DFT (r2SCAN) gives WRuIr2Pt (P4/nmm, #129) a formation energy per atom of -0.14 eV/atom.
DFT (r2SCAN) predicts that Cr7Ge (C2/m, #12) has a formation energy per atom of 0.02 eV/atom.
DFT (r2SCAN) gives trigonal dititanium carbide (R-3m, #166) a formation energy per atom of -0.73 eV/atom.
DFT (r2SCAN) gives SrCrSnAs2 (R-3m) a formation energy per atom of -0.65 eV/atom.
DFT (r2SCAN) gives Th5IrGa3P3 (P3m1, #156) a formation energy per atom of -1.24 eV/atom.
DFT (r2SCAN) predicts that Fe6Cu2Al (R-3) has a formation energy per atom of 0.03 eV/atom.
hybrid DFT (HSE06) predicts that zinc silicate-III has a formation energy per atom of -2.17 eV/atom. In the lab, Zn2SiO4 (willemite, R-3) shows a formation enthalpy of -2.434 eV/atom (298 K).
DFT (r2SCAN) gives potassium telluride (Fddd, #70) a formation energy per atom of -1.08 eV/atom.